Task: estimate the the study of adsorption in HSE06+D4 (starting from r2SCAN's structures) result for the (0 2 1) surface of orthorhombic Cu2SrO4 [Cmmm, No. 65].
Answer: OH adsorption energy (HSE06+D4) 1.93 eV